the gas-phase reaction AlMe2(OiPr) + NH3 → AlMe2(NH2) + iPrOH; ωB97M(2)//PBE0-D3(BJ) (remark: not checked against measurements; the saddle lies below the separated products; the reactants first form a complex; the barrier from the reactants' complex may be much higher); enthalpy of activation at 298 K (one step, relative to separated reactants) -23.1 kJ/mol
gas-phase reaction SiH3OCH(CH3)2 → CH3CHCH2 + SiH3OH; CCSD(T)//PBE0-D3(BJ) (remark: the same calculation in ωB97M-V missed its lab check on main-group barriers); transition-state enthalpy relative to reactants at 298 K, one step 255.5 kJ/mol
gas-phase reaction Si(iBu)4 → SiH(iBu)3 + Me2C=CH2; r2SCAN-D4//PBE0-D3(BJ) (remark: not checked against measurements); H_TS − H_reactants at 298 K, single step 313.6 kJ/mol
the gas-phase oxidative addition Ir(CH2CHCH2)(CO)3 + NH3 → IrH(CH2CHCH2)(NH2)(CO)3; ωB97M-V//ωB97X-D3(BJ) (remark: this method missed its lab check on activation energies); 298 K activation enthalpy for the singlet channel measured from the separated-reactant asymptote 181.3 kJ/mol
the gas-phase reaction SiMe2(OMe)2 + H2O → SiMe2(OH)(OMe) + MeOH; CCSD(T)//PBE0-D3(BJ) (remark: not checked against measurements; the barrier from the reactants' complex may be much higher); enthalpy of activation at 298 K (one step, relative to separated reactants) 109.0 kJ/mol
gas-phase abstraction Ru(CH2CHCHCH2)(PhEt) + Cl → Ru(cyclo[C(CHCH3)CHCHCHCHCH])(CH2CHCHCH2) + HCl, PhEt: ethylbenzene; r2SCAN-D4//ωB97X-D3(BJ) (remark: the same calculation in ωB97M-V missed its lab check on activation energies; the saddle lies below the separated products); enthalpic barrier at 298 K from infinitely separated reactants along the doublet reaction path -81.9 kJ/mol
gas-phase reaction ZnCl(NHEt) → ZnHCl + HN=CHMe; r2SCAN-D4//PBE0-D3(BJ) (remark: not checked against measurements); H_TS − H_reactants at 298 K, single step 158.3 kJ/mol
gas-phase reaction SbH2(OSiMe3) → SbH + SiMe3(OH); CCSD(T)//PBE0-D3(BJ) (remark: not checked against measurements; the products need a change of spin); H_TS − H_reactants at 298 K, single step 200.4 kJ/mol
gas-phase reaction AsH2(tBu) + H2O → AsH2(OH) + isobutane; ωB97M(2)//PBE0-D3(BJ) (remark: not checked against measurements; the barrier from the reactants' complex may be much higher); enthalpy of activation at 298 K (one step, relative to separated reactants) 271.4 kJ/mol
the gas-phase ligand exchange Nb(CH3)3Cl2 + AlH3 → NbH(CH3)2Cl2 + AlH2(CH3); PBE0-D3(BJ)//ωB97X-D3(BJ) (remark: not checked against measurements; the saddle lies below the separated products); 298 K activation enthalpy for the singlet channel measured from the separated-reactant asymptote -65.6 kJ/mol
gas-phase reaction AsBr3 + NH3 → AsBr2(NH2) + HBr; CCSD(T)//PBE0-D3(BJ) (remark: not checked against measurements; the saddle lies below the separated products; the barrier from the reactants' complex may be much higher); enthalpy of activation at 298 K (one step, relative to separated reactants) 36.9 kJ/mol
gas-phase abstraction Ru(C2H5)Cp(CO)2 + CH3 → Ru(CH3CH)Cp(CO)2 + CH4; r2SCAN-D4//ωB97X-D3(BJ) (remark: the same calculation in ωB97M-V missed its lab check on activation energies); enthalpic barrier at 298 K from infinitely separated reactants along the doublet reaction path 21.1 kJ/mol
gas-phase reaction MoOF4 + HOSiH2OSiH2OH → Mo(OSiH2OSiH2OH)(OH)F4, second reactant: a molecular model of a pair of neighbouring silanols; surface modeled: silica; r2SCAN-D4//ωB97X-D3(BJ) (ωB97X-V for some structures) (remark: not checked against measurements; a proton relay through the neighboring OH wasn't searched, and can be far lower); 298 K activation enthalpy for the singlet channel measured from the separated-reactant asymptote 54.3 kJ/mol
gas-phase reaction Mg(OMe)2 → MgH(OMe) + HCHO; CCSD(T)//PBE0-D3(BJ) (remark: not checked against measurements; the saddle lies below the separated products); H_TS − H_reactants at 298 K, single step 166.1 kJ/mol
gas-phase reaction AlCl2(OiPr) → AlCl2(OH) + propene; PBE0-D3(BJ) (remark: not checked against measurements); H_TS − H_reactants at 298 K, single step 241.7 kJ/mol; activation entropy ΔS‡ at T = 298 K and p = 1 bar for a single step 13 J/(mol K)
gas-phase reaction Mo(acac)3 → Mo(acac)2(CH3) + CH3C(O)CHCO, acac: acetylacetonate; optB88-vdW//PBE0-D3(BJ) (remark: the same calculation in ωB97M-V missed its lab check on main-group barriers; the saddle lies below the separated products; a bond opens before this saddle, over an unknown barrier); transition-state enthalpy relative to reactants at 298 K, one step 220.4 kJ/mol
the gas-phase silylation TaCl5 + SiHCl3 → Ta(SiCl3)Cl4 + HCl; PW6B95-D3(BJ)//ωB97X-D3(BJ) (remark: not checked against measurements); 298 K activation enthalpy for the singlet channel measured from the separated-reactant asymptote 133.6 kJ/mol
gas-phase reaction Zr(OEt)4 + H2O → Zr(OH)(OEt)3 + EtOH; PBE0-D3(BJ) (remark: not checked against measurements; the saddle lies below the separated products; the reactants first form a complex; the barrier from the reactants' complex may be much higher); enthalpy of activation at 298 K (one step, relative to separated reactants) -13.4 kJ/mol; activation entropy at 298 K and 1 bar for a single step, relative to separated reactants -165 J/(mol K)
gas-phase reaction of PtCl2(CO)2 with H2 giving the oxidative-addition product PtH2Cl2(CO)2; PBE0-D3(BJ)//ωB97X-D3(BJ) (remark: the same calculation in ωB97M-V missed its lab check on activation energies); 298 K activation enthalpy for the singlet channel measured from the separated-reactant asymptote 133.1 kJ/mol
the gas-phase reaction TiCp(OMe)3 + HF → TiF(OMe)3 + CpH; CCSD(T)//PBE0-D3(BJ) (remark: not checked against measurements; the barrier from the reactants' complex may be much higher); enthalpy of activation at 298 K (one step, relative to separated reactants) 59.8 kJ/mol
gas-phase reaction Al(C2H5)2Cp → AlH(C2H5)Cp + C2H4; ωB97M(2)//PBE0-D3(BJ) (remark: the same calculation in ωB97M-V missed its lab check on main-group barriers); transition-state enthalpy relative to reactants at 298 K, one step 164.7 kJ/mol
gas-phase reaction InMe2(NEt2) → InHMe2 + EtN=CHMe; r2SCAN-D4//PBE0-D3(BJ) (remark: not checked against measurements); H_TS − H_reactants at 298 K, single step 106.3 kJ/mol
gas-phase reaction GeMe3(NEtMe) → GeHMe3 + MeN=CHMe; ωB97M(2)//PBE0-D3(BJ) (remark: not checked against measurements); H_TS − H_reactants at 298 K, single step 316.7 kJ/mol
homogeneous gas-phase protolytic reaction between TiF4 and H2O2 producing Ti(OOH)F3 and HF; ωB97M-V//ωB97X-D3(BJ) (remark: this method missed its lab check on activation energies); 298 K activation enthalpy for the singlet channel measured from the separated-reactant asymptote 23.9 kJ/mol
the gas-phase reaction ZrCp2Me2 + H2O → ZrCp2Me(OH) + CH4; ωB97M-V//PBE0-D3(BJ) (remark: not checked against measurements; the barrier from the reactants' complex may be much higher); enthalpy of activation at 298 K (one step, relative to separated reactants) 23.4 kJ/mol; G_TS − ΣG(separated reactants) at 298 K and 1 bar, one step 74 kJ/mol; G_TS − ΣG(separated reactants) at 500 K and 1 bar, one step 108 kJ/mol; G_TS − ΣG(separated reactants) at 700 K and 1 bar, one step 142 kJ/mol
gas-phase reaction In(nPr)Cl2 → InHCl2 + propene; CCSD(T)//PBE0-D3(BJ) (remark: not checked against measurements); H_TS − H_reactants at 298 K, single step 192.4 kJ/mol
gas-phase reaction Cu(dmap)2 + H2O → Cu(OH)(dmap) + Hdmap, dmap: 1-dimethylamino-2-propoxo; PBE0-D3(BJ) (remark: not checked against measurements; the saddle lies below the separated products; the barrier from the reactants' complex may be much higher); enthalpy of activation at 298 K (one step, relative to separated reactants) 1.5 kJ/mol; activation entropy at 298 K and 1 bar for a single step, relative to separated reactants -160 J/(mol K)
the gas-phase reaction Si(CH3)3(N(CH3)2) + Si(NH2)(OSiH3)3 → Si(CH3)3(NHSi(OSiH3)3) + HN(CH3)2, second reactant: a molecular model of an amino group on oxide; surface modeled: silicon oxynitride; r2SCAN-D4//ωB97X-D3(BJ) (remark: not checked against measurements); 298 K activation enthalpy for the singlet channel measured from the separated-reactant asymptote 94.7 kJ/mol
gas-phase reaction GeH3Ph → GeH2 + C6H6; ωB97M-V//PBE0-D3(BJ) (remark: not checked against measurements); H_TS − H_reactants at 298 K, single step 239.4 kJ/mol; one-step Gibbs energy of the transition state relative to the reactants at 298 K and 1 bar 241 kJ/mol; one-step Gibbs energy of the transition state relative to the reactants at 500 K and 1 bar 242 kJ/mol; one-step Gibbs energy of the transition state relative to the reactants at 700 K and 1 bar 242 kJ/mol
gas-phase reaction Cr(hfac)3 + H2O → Cr(OH)(hfac)2 + Hhfac, hfac: hexafluoroacetylacetonato; ωB97M(2)//PBE0-D3(BJ) (remark: not checked against measurements; the saddle lies below the separated products; the barrier from the reactants' complex may be much higher); enthalpy of activation at 298 K (one step, relative to separated reactants) 98.2 kJ/mol
gas-phase reaction Si(OMe)3(OiPr) → SiH(OMe)3 + Me2CO; CCSD(T)//PBE0-D3(BJ) (remark: not checked against measurements); H_TS − H_reactants at 298 K, single step 298.8 kJ/mol
gas-phase reaction SiBr3CH3 → SiBr2CH2 + HBr; CCSD(T)//PBE0-D3(BJ) (remark: the same calculation in ωB97M-V missed its lab check on main-group barriers); transition-state enthalpy relative to reactants at 298 K, one step 330.2 kJ/mol